Within rev-vdW-DF2, MoO3* → MoO2* + O* on Mo(110) is found to have a Mo-O separation at the saddle point for the dissociating bond of 2.77 Å, an imaginary frequency of the transition state (magnitude, rigid slab) of 154 cm-1, a net charge on the adsorbate at the saddle point (Bader partitioning) of -2.72 e and a ZPE(TS) − ZPE(reactant state) of -0.02 eV.
Within r2SCAN+rVV10, a loss peak (mostly the umbrella of CH3 bonded to C) in the infrared difference spectrum (after less before, reacting groups only, field normal to the surface, 20 cm-1 line width) of the step O-H* + O-Hf(NEtMe)3* → (O)2Hf(NEtMe)2* + HNEtMe (earlier: Hf(NEtMe)4 binds at O-H and loses NEtMe as HNEtMe) on amorphous SiO2 surface model (OH coverage = 4.1 nm⁻²) (1.5 nm² cell) (remark: not checked against measurements; one small patch, and a learned potential made the glass; the product may have lower forms) is found to have an IR int. loss (normalized per cell, height-matched single line) of 14 km/mol.
H2O on Al-terminated RuAl(100) with 20.5 O atoms per nm² preadsorbed (1.07 nm² cell) was studied in RPBE//rev-vdW-DF2 (remark: the same calculation in rev-vdW-DF2 missed its lab check on clean surfaces; the surface itself rearranges; the layer has a lower arrangement that the search missed; may include a further rebuilding of the surface), where its energy of adsorption (negative = exothermic) equals -0.68 eV and its change in adsorbate binding energy from the clean surface (positive = weakened, negative = strengthened) equals -0.39 eV.
A C atom (bonded to H, 2 C and Ru; one of 5 alike) of intact adsorbed (benzene)(1,3-cyclohexadiene)ruthenium on clean (0001) surface of ruthenium (coverage 0.99 per nm²) was studied in r2SCAN+rVV10 (remark: partly dissociated, with a bond stretched by over 18%; at best metastable, as a reacted form is lower), where its d_C-H equals 1.09 Å, its minimum bond distance r_min(C–C) equals 1.43 Å, its longest C–C bond length equals 1.51 Å, its d_C-Ru equals 2.15 Å and its height h above the top non-H atom of the adsorbate-free slab equals 3.4 Å.
An In atom (bonded to 5 O at 2.03 to 2.40 Å) in amorphous In-Zn oxide (In:Zn = 1:1) (defect-free, quenched sample 2) was studied in r2SCAN with semicore states (remark: such values missed their lab check, which had only other elements; a learned potential made the glass), where its C_Q(¹¹⁵In) equals 233 MHz.
Within LC-ωPBE-D3(BJ)/SMD//B3LYP-D4, the oxidation of the Ge–H bond in the Ge cluster model GeH(GeH3)2-H by H2SO5 in aqueous solution (3 further explicit waters, etchant at 1 mol/L, its parts already together, one-step oxidation) (remark: this method missed its lab check; B3LYP-D4 and ωB97M-V disagree, so the saddle may be misplaced; ωB97M-V's barriers for Ge and SiGe are far above those from measured etch rates) is found to have a largest free energy barrier at 25 °C measured from the reactants or any preceding minimum of 135.6 kJ/mol and a base-10 logarithm of the per-bond Eyring rate in s⁻¹ at 25 °C and a pre-associated etchant concentration of 1 mol L⁻¹ of -11.0.
The reaction Al(acac)2* + F* → Al vacancy + AlF(acac)2(g) at a top Al atom (originally bonded to 4 F and 2 O) on amorphous AlOF (in a rebuilt form of the surface, 1.39 nm² cell) was studied in r2SCAN+rVV10 (remark: not checked against measurements; a state may be metastable; one site of one small amorphous model), where its energy to desorb the etch product equals 4.98 eV.
Silicon diffusion via vacancies in NTa2 (space group P-31m) (on Ta's site, paired with a vacancy of Ta) was studied in r2SCAN meta-GGA, where its silicon Bader net charge in the minimum-energy state equals 0.13 e, its local magnetic moment on Si in the most stable configuration equals 0.0 μB, its defect relaxation volume in the ground state equals -3.7 Å^3 and its d_min(Si-N) in the lowest-energy configuration equals 1.87 Å.
a free-standing HfO2 slab (parent phase: monoclinic P21/c, orientation: (001), cation layers: 6) (2×1 cell, bare, doped with 1 Al for Hf and 1 interstitial H per 53 Å² cell, dopants in the second cation layer) was studied in one-shot HSE06 on r2SCAN+rVV10 orbitals and geometries (remark: not checked against measurements), where its energy to incorporate Al from α-Al₂O₃ and H2O while expelling monoclinic HfO2 equals 0.709 eV per Al.
Within r2SCAN+rVV10, a shorted FeCAP made of (001)-oriented Pca21 ZrO2 and Ag(111) electrodes (8 cation planes thick, fcc Ag strained to fit the film, abrupt single-domain model, polarization counted from cubic fluorite, at the interface that the polarization points toward) (remark: not checked against measurements; the electrode is strained by up to 5.3%) is found to have a surface density of contacts between the film's O and the electrode's Ag of 3.8 per nm², a shortest distance from a film oxygen atom to an electrode silver atom of 2.47 Å, an average O–Ag contact length (O in the film, Ag in the electrode) of 2.49 Å, a surface density of contacts between the film's Zr and the electrode's Ag of 22.5 per nm², a shortest distance from a film zirconium atom to an electrode silver atom of 2.96 Å and an average Zr–Ag contact length (Zr in the film, Ag in the electrode) of 3.28 Å.
Within r2SCAN+rVV10 on rescaled rev-vdW-DF2 geometries, Ti in place of one N atom in the top plane of the N-terminated ε-TaN(10-11) surface (Ti relaxes off the site) (remark: the same calculation in rev-vdW-DF2 missed its lab check on pure metals; magnetic, but relaxed without spin) is found to have a substitution energy (Ti taken from solid Ti, N returned to gaseous NH3 minus 3/2 H2) of 2.82 eV.
Within r2SCAN with semicore states, an O atom (bonded to 2 In and 1 Ga at 1.88 to 2.40 Å) in amorphous In-Ga-Zn-O (In:Ga:Zn = 10:1:1) (defect-free, quenched sample 4) (remark: such values missed their lab check; a learned potential made the glass) is found to have a NQCC C_Q for ¹⁷O of 3.64 MHz.